{"compound": "hydroxylated wurtzite ZnO(0001), with 5.6 bridging OH per nm²", "system": "surface O atom (bonded to 2 H and Zn; donating an H bond to O; 0.6 Å above the adsorbate-free surface's top heavy atom) beside reacted trisilylamine (split into H8NSi3 (on O and Zn) and H (on Zn)), coverage 0.92 per nm²", "method": "r²SCAN on r²SCAN+rVV10 geometries", "remark": "the slab has an unscreened polarization field; other products may be lower", "Bader charge of O (ground state) [e]": -1.31, "Bader charge of O (with the core hole, counting its charge) [e]": -0.83}
{"compound": "bare Ni(111)", "system": "ordered monolayer of the alkyne C20H38 (R-C≡CH → RCC* + ½ H2, R = octadecyl), 5.5 molecules per nm², 2 per cell", "method": "rev-vdW-DF2", "remark": "this kind of calculation missed its lab check", "monolayer thickness (from the uncoated surface's top atom to the molecules', not counting H) [Å]": 23.1}
{"compound": "AlN (aluminum nitride)", "system": "Ta interstitial, in the growth that favours it most, with chemical potentials relative to the elements of -0.18 eV for Ta", "method": "r²SCAN with HSE06 band edges", "remark": "a lower state may be missing; not checked against measurements", "formation energy with Fermi level at valence band top (charge -2) [eV]": 23.04, "formation energy with Fermi level at valence band top (charge -3) [eV]": 29.21}
{"compound": "F on O's site in amorphous Ga-Zn oxide (Ga:Zn = 2:1)", "system": "mean over sites", "method": "HSE06 (relaxed in HSE06) + transition-state theory with r²SCAN prefactors", "remark": "a learned potential made the glass; not checked against measurements; a lower hop is often missed; one hop doesn't show how mobile it is", "log10 of the lowest-barrier hop's rate per second (charge +1, F moves to another place, at 100 °C)": -8.1, "log10 of the lowest-barrier hop's rate per second (charge +1, F moves to another place, at 250 °C)": -2.1, "log10 of the lowest-barrier hop's rate per second (charge +1, F moves to another place, at 400 °C)": 1.3}
{"compound": "4H-SiC", "space_group": "P63mc", "system": "Ga on Si's site next to interstitial H, 4H polytype, charge -1, spin 1/2, on the quasi-cubic site of Si, about Cs symmetry, nucleus: C with 3 Si at 1.85 to 1.87 Å, 1 Ga at 2.01 Å and 1 H at 2.07 Å, 2.07 Å from the atom with the most spin, mean of 2 alike", "method": "r²SCAN on HSE06 geometries", "remark": "this charge is never the stable one; in a test radical the isotropic part was over 25% off the all-electron value", "isotropic ¹³C hyperfine coupling a [MHz]": 32.8, "axial ¹³C hyperfine coupling b (A∥ = a + 2b) [MHz]": 5.02}
{"compound": "Ruddlesden-Popper phase Ca4Ti3O10", "system": "(001) film at +2% biaxial strain, space group Pc", "method": "PBEsol", "remark": "not checked against measurements; the Ruddlesden-Popper cell can't hold tilts that may lower it", "strain energy relative to the stress-free cell [meV per formula unit]": 115.9, "mean in-plane stress (positive if tensile) [GPa]": 3.9}
{"compound": "hydroxylated α-cristobalite SiO2(101) (single silanols, 4.9 OH/nm²)", "system": "band of the rock of CH2 bonded to C and Ru (mixed with the wag of CH2 bonded to C and Ru; one mode per cell) at the reacting site after the step O-H* + Ru(EtCp)(dmpd) → O-Ru(dmpd)* + EtCpH (dmpd = 2,4-dimethylpentadienyl), 1.6 nm² cell", "method": "r²SCAN+rVV10", "remark": "not checked against measurements; the product may have lower forms", "infrared intensity (per cell, field normal to the surface) [km/mol]": 5.3}
{"compound": "α-antimony telluride", "system": "Cd atom occupying a Sb lattice site, in the growth that favours it most, with chemical potentials relative to the elements of -1.03 eV for Cd and -0.33 eV for Sb", "method": "r²SCAN+rVV10 with HSE06 band edges + a hydrogenic model with r²SCAN's band mass", "remark": "an unsure finite-size correction; not checked against measurements", "formation energy with Fermi level at valence band top (charge 0) [eV]": 0.16}
{"compound": "α-titanium", "space_group": "P63/mmc, hexagonal", "system": "vacancy-assisted diffusion of substitutional Pd on Ti sites, path: the lowest for long-range travel within one plane", "method": "PBEsol", "migration barrier [eV]": 0.77}
{"compound": "ordered Mg0.75Cd0.25Te", "space_group": "P-43m, cubic", "system": "Ti interstitial, an ordered alloy", "method": "HSE06", "remark": "a lower state may be missing; this method missed its lab check on levels", "zero phonon line (hole capture at charge +1) [eV]": 1.42, "relaxation energy (hole capture at charge +1) [eV]": 0.29, "mean phonon energy (hole capture at charge +1) [meV]": 24, "lower bound on the Huang Rhys factor (hole capture at charge +1)": 12.3, "classical barrier to nonradiative capture (hole capture at charge +1) [eV]": 1.09, "emission peak if radiative (hole capture at charge +1) [eV]": 1.13}
{"compound": "monoclinic zirconia", "system": "Sc–H complex (Sc_Zr–H_i), charge -1, spin 1/2, about C1 symmetry, nucleus: Zr with 7 O at 2.04 to 2.29 Å, 3.39 Å from the atom with the most spin", "method": "PBEsol on HSE06 geometries", "remark": "this charge is never the stable one", "net spin on the atom (in its Voronoi cell) [electrons]": 0.059}
{"compound": "HfO2 (hafnium oxide)", "space_group": "Pca21, orthorhombic", "system": "polar orthorhombic structure, axes b < c < a, in shear on (001) along [010], other stresses relaxed", "method": "r2SCAN", "remark": "not checked against measurements; the crystal gives way abruptly", "engineering shear strain at the peak stress [%]": 10.9}
{"compound": "Al_2/(2×1)-O/Mo(110) (θ_O = 0.5 ML, O at 3-fold hollow sites)", "system": "lowest form found, including any reaction with the surface", "method": "r²SCAN+rVV10", "remark": "it reacts with the surface, and a lower structure may well be missing", "shortest Al-Al distance within the cluster [Å]": 2.70, "shortest distance to a surface O atom [Å]": 1.72, "net Bader charge on the cluster [e]": 2.99, "net Hirshfeld spin moment on the cluster [μB]": 0.0, "adhesion energy against the free cluster frozen in this shape (positive if bound) [eV]": 6.33}
{"compound": "GaN (gallium nitride)", "system": "Zn–Zn complex (Zn_Ga–Zn_Ga), charge -1, spin 1/2, about Cs symmetry, nucleus: Ga with 4 N at 1.93 to 1.96 Å, 4.91 Å from the atom with the most spin, mean of 2 alike", "method": "PBEsol on HSE06 geometries", "remark": "the isotropic part lacks core polarization", "isotropic ⁶⁹Ga hyperfine coupling a [MHz]": -9.66, "axial ⁶⁹Ga hyperfine coupling b (A∥ = a + 2b) [MHz]": 2.60}
{"compound": "dissociation of adsorbed CH3CH2OH into adsorbed CH2CH2OH and H on the Ru(0001) surface precovered with 1.9 MeCp ligands per nm²", "system": "1.59 nm² cell", "method": "RPBE//rev-vdW-DF2", "remark": "the clean surface's cell may differ in width", "energy of the transition state less that on the clean surface, both relative to the gas [eV]": 0.52}
{"compound": "amorphous Al2O3 with 7.2 OH per nm²", "system": "O atom (bonded to C and Ti, and to Al of the surface; O-C 1.44 Å, O-Ti 1.99 Å, O-surface Al 1.89 Å) of intact adsorbed Ti(OiPr)4, coverage 0.45 per nm²", "method": "r²SCAN on r²SCAN+rVV10 geometries", "remark": "one small patch, and a learned potential made the glass; the surface is metastable, as it has a lower form; a bond of the surface opens", "Bader charge of O (ground state) [e]": -1.30, "Bader charge of O (with the core hole, counting its charge) [e]": -0.77, "adsorbate's gain of Bader electrons with the core hole (which overstates the charge transfer)": 0.13}
{"compound": "a 5-atom Zn cluster on graphene", "system": "unreacted with the surface", "method": "PBEsol", "remark": "the same calculation in r2SCAN+rVV10 missed its lab check; a larger cell may hold a lower, longer shape", "energy of the heaped or upright form less the flat-lying form [eV]": -0.55}
{"compound": "bare Cu(111)", "system": "one impact of a neutral 25 eV F atom, incident along the normal, on a line that passes 0.71 Å from Cu at the top and 1.90 Å from Cu at the top, slab at 0 K, depths below the host's highest atom, negative above it", "method": "r²SCAN molecular dynamics", "remark": "one trajectory, not a mean", "kinetic energy of the slab (at 23.3 fs) [eV]": 11.55, "kinetic energy of the slab (at 29.8 fs) [eV]": 13.33, "kinetic energy of the slab (at 41.6 fs) [eV]": 10.39, "kinetic energy of the slab (at 53.7 fs) [eV]": 8.87, "kinetic energy of the slab (at 66.5 fs) [eV]": 8.12, "kinetic energy of the slab (at 80 fs) [eV]": 7.29}
{"compound": "clean (111) surface of iridium", "system": "Cl atom (bonded to Si) of intact adsorbed SiMe2Cl2, coverage 0.98 per nm²", "method": "r²SCAN ΔSCF on r²SCAN+rVV10 geometries", "remark": "not checked against measurements; at best metastable, as a reacted form is lower; the hole is probably overscreened in this small cell; a charge-transfer final state, so the main line may lie higher", "core-level Cl 2p3/2 binding-energy shift (relative to Cl bonded to Si in gaseous SiMe2Cl2, after adding the adsorbate-free surface's work function) [eV]": -0.39, "final-state (screening) part of the Cl 2p3/2 shift (relative to Cl bonded to Si in gaseous SiMe2Cl2, after adding the adsorbate-free surface's work function) [eV]": -1.37}
{"compound": "layered hexagonal (held flat) GaN with Sr on 4.17% of the cation sites and Si on 4.17% of the cation sites", "system": "stress-free, one quasi-random Ga44Sr2Si2N48 cell", "method": "r²SCAN+rVV10", "volume per cation site [Å³]": 22.59, "c/a ratio": 1.409}
{"compound": "SnO2 (amorphous)", "system": "one He atom, at one cell's bottleneck, in a ring of 5 Sn and 5 O atoms, centred 1.44 Å from the nearest atom of the undisturbed glass, closest contact He to O 1.98 Å", "method": "transition-state theory on r²SCAN+rVV10", "remark": "not checked against measurements; a learned potential made the glass; uncertain by an order of magnitude or more; a real film may be far more permeable", "log10 of the permeability in mol/(m s Pa) (that cell's, dilute gas, 25 °C)": -42.3, "log10 of the permeability in mol/(m s Pa) (that cell's, dilute gas, 200 °C)": -31.5, "log10 of the permeability in mol/(m s Pa) (that cell's, dilute gas, 400 °C)": -26.1}
{"compound": "InAs", "space_group": "F-43m", "system": "in biaxial tension in (100), equal strains in the plane, free along its normal", "method": "r2SCAN", "strain normal to the plane (at 0.8% biaxial strain) [%]": -0.9, "strain normal to the plane (at 2% biaxial strain) [%]": -2.2, "strain normal to the plane (at 4% biaxial strain) [%]": -4.6, "strain normal to the plane (at 6% biaxial strain) [%]": -7.0, "strain normal to the plane (at 8% biaxial strain) [%]": -9.5, "strain normal to the plane (at 10% biaxial strain) [%]": -12.1}
{"compound": "gaseous CrO2H(NMe2)⁻", "system": "doublet, anion of: (dimethylamido)hydridodioxochromium", "method": "ωB97X-D3(BJ)", "Hirshfeld charge on the Cr atom [e]": 0.50, "Hirshfeld charge on each O atom [e]": -0.48, "Hirshfeld charge on the lone H on the central Cr [e]": -0.17, "Hirshfeld charge on the dimethylamido ligand [e]": -0.36, "Hirshfeld spin population on the Cr atom": 0.99, "Hirshfeld spin population on each O atom": -0.04}
{"compound": "In-Zn-O in the amorphous phase (In:Zn at. ratio 1:3)", "system": "Zn atom (neighbours O at 1.96, 1.97 and 2.10 Å; nearest metal In at 2.96 Å; 5.23 Å from the defect) at an O vacancy holding one H (charge 0; as H on metal; the missing O was bonded to 2 In and 2 Zn; nearest metals In at 2.0 Å, Zn at 2.1 Å, Zn at 2.3 Å, In at 2.6 Å and Zn at 2.7 Å)", "method": "HSE06 on r²SCAN geometries", "remark": "a learned potential made the glass; it may ionize in a larger cell; this form is never the stable one in HSE06", "net s spin on the atom (in its PAW sphere) [electrons]": 0.052, "net p spin on the atom (in its PAW sphere) [electrons]": 0.034, "net d spin on the atom (in its PAW sphere) [electrons]": 0.009}
{"compound": "hydroxylated β-Ga2O3(010), with 5.8 terminal OH and 5.8 bridging OH per nm²", "system": "reaction O-H* + O-Ga(NMe2)2* → (O)2Ga(NMe2)* + HNMe2 (later ligand exchange; following O-H* + Ga(NMe2)3 → O-Ga(NMe2)2* + HNMe2; the grafted Ga is bonded to one O and one OH of the surface), 1.37 nm² cell", "method": "rev-vdW-DF2//r²SCAN+rVV10", "remark": "r2SCAN+rVV10 missed its lab check on barriers; other bonds change too", "activation barrier (from an intermediate) [eV]": 0.41, "reverse barrier (from an intermediate) [eV]": 0.19, "overall barrier (largest rise from any state to a later one, desorption included) [eV]": 0.95}
{"compound": "gaseous Si(iPr)Cl2", "system": "name: dichloro(isopropyl)silicon", "method": "binary-encounter-Bethe (BEB) theory on G0W0 levels//ωB97X-D3(BJ)", "remark": "not checked against measurements", "electron-impact ionization rate coefficient (Maxwellian electrons, kT = 2 eV) [m³/s]": 4.4e-16, "electron-impact ionization rate coefficient (Maxwellian electrons, kT = 3 eV) [m³/s]": 3.7e-15, "electron-impact ionization rate coefficient (Maxwellian electrons, kT = 5 eV) [m³/s]": 2.5e-14, "electron-impact ionization rate coefficient (Maxwellian electrons, kT = 10 eV) [m³/s]": 1.3e-13}
{"compound": "zircon (ZrSiO4)", "system": "vacancy–H complex (V_Zr–H_i), charge -3, C1 symmetry, local vibrational mode: the only one, mainly a stretch of O-H", "method": "r2SCAN", "remark": "the neighbours' giving way would lower it by roughly 1%", "anharmonic fundamental wavenumber (along this mode alone) [cm-1]": 3380, "anharmonic first-overtone wavenumber [cm-1]": 6556, "anharmonic fundamental wavenumber (with D in place of H) [cm-1]": 2503, "anharmonic H/D wavenumber ratio": 1.350, "anharmonic change of the wavenumber (from the harmonic one) [%]": -5.4}
{"compound": "anatase TiO2 (I41/amd) containing 9.1×10²⁰ cm⁻³ substitutional Ge on Ti sites (3.12% site fraction)", "system": "periodic array of neutral dopants, at the undoped r2SCAN lattice, no spin-orbit coupling", "method": "TASK on r²SCAN geometries", "remark": "not checked against measurements", "shift on doping of the lowest level into which the valence band edge splits [eV]": -0.069, "spectral weight of the lowest level into which the valence band edge splits [%]": 16, "shift on doping of the second-lowest level into which the valence band edge splits [eV]": 0.020, "spectral weight of the second-lowest level into which the valence band edge splits [%]": 83}
{"compound": "Si2N2O (disilicon dinitride oxide)", "system": "struck N lattice atom, sinoite structure, axes c < b < a, bonded to 3 Si, 200-atom cell at 0 K, kicked about 3° off [001], 63° from pointing at a bonded neighbour, on a line that passes 0.2 Å from the N atom 4.8 Å ahead, one trajectory after a recoil of 61.6 eV", "method": "HSE06 on r²SCAN geometries", "remark": "not checked against measurements", "energy stored in the relaxed damage [eV]": 7.90}
{"compound": "fully strained Si0.5Ge0.5 on Si(001)", "system": "Si vacancy (charge -1; spin moment 1 μB; 4.9 Å into the Si0.5Ge0.5 from the interface; nearest its centre are Si at 1.9 Å, Si at 1.9 Å and Ge at 2.0 Å) in a stack", "method": "PBEsol on HSE06 geometries", "remark": "atoms' shifts narrowly missed their lab check; one small model of the interface", "initial-state Ge 2p binding-energy shift caused by the defect (one atom 3.8 Å from the defect's centre) [eV]": -0.22, "initial-state Si 2p binding-energy shift caused by the defect (mean over 2 atoms 3.8 Å from the defect's centre) [eV]": -0.22, "initial-state Ge 2p binding-energy shift caused by the defect (mean over 2 atoms 3.9 Å from the defect's centre, the lower in value of 2 sorts there) [eV]": -0.32, "initial-state Ge 2p binding-energy shift caused by the defect (one atom 3.9 Å from the defect's centre, the higher in value of 2 sorts there) [eV]": -0.23, "initial-state Si 2p binding-energy shift caused by the defect (one atom 3.9 Å from the defect's centre) [eV]": -0.36, "initial-state Si 2p binding-energy shift caused by the defect (one atom 4.0 Å from the defect's centre) [eV]": -0.35}
{"compound": "CH3 adsorbed on Al/Ni-terminated NiAl(110) precovered with 3.2 CH2CHCH2 per nm²", "system": "0.94 nm² cell", "method": "rev-vdW-DF2", "remark": "this method missed its lab check on clean surfaces", "adsorption energy (negative if bound) [eV]": -1.68, "change in adsorption energy from the clean surface (positive if weaker) [eV]": 0.00}
{"compound": "the gas-phase dissociation YCl3(PMe3)⁺ → YCl3⁺ + PMe3", "method": "ωB97M-V//ωB97X-D3(BJ)", "remark": "not checked against measurements", "dissociation energy at 0 K [eV]": 3.39}